Task: estimate the rSCAN result for Tl$_4$PbTe$_3$ (I4/mcm, #140) (remark: doubtful: it includes the strain energy of another functional's geometry).
Answer: heat of formation -0.40 eV per atom

Q: What does r²SCAN give for PtAg (P$\bar{6}$m2, #187) ([0001] axis strained uniaxially by +0.75%)?
A: The density of states within about 0.2 eV of the Fermi energy is 0.376 states/eV per atom, the mean magnitude of the group velocity on the Fermi surface is 9.172 10⁵ m/s, the E$_{strain}$ is 0.481 meV/atom and the uniaxial stress (tension positive) is 1.483 GPa.

Q: What does PBEsol give for HfMnGe (P$\bar{6}$2m, #189) (uniaxial [0001] strain of +1.5%, laterally clamped)?
A: The total magnetic moment per atom is 0.72 μB/atom.

Q: What does LDA give for InBNSb (P3m1, #156) (ε$_{biax}$ = +1.2% in the (0001) plane)?
A: The atomic volume is 16.9 Å³ per atom.

Task: estimate the LDA result for GeSi$_7$ (Pm, #6) (remark: doubtful: it includes the strain energy of another functional's geometry).
Answer: heat of formation 0.02 eV per atom

Task: estimate the PBE result for SrCa$_3$O$_4$ (C2/m, #12).
Answer: atomic volume 15.0 Å³ per atom

Q: What does PBE give for PbGeCl$_4$ (R$\bar{3}$m, #166) (remark: doubtful)?
A: The hole eff. mass (directional harmonic avg.) is 1.782 m₀.

Q: What does HSE06@PBE give for SnSiO4 (F-43m)?
A: The computed E$_g$ (direct) is 4.919 eV.

Task: estimate the MACE-MPA-0 (machine-learned potential) result for Cd$_2$SnSiO$_6$ (Fm$\bar{3}$m, #225).
Answer: atomic volume 11.1 Å³ per atom

Task: estimate the PBE result for BaSrHfNbO$_6$ (Pmmm, #47).
Answer: density of states within about 0.2 eV of the Fermi energy 0.280 states/eV per atom

Task: estimate the r²SCAN result for Sr$_2$TaO$_2$S$_2$ (Imm2, #44).
Answer: computed electronic band gap 0.00 eV

Task: estimate the LDA result for Ta$_2$Nb$_2$ZrMoN$_6$ (P$\bar{6}$, #174).
Answer: heat of formation -1.71 eV per atom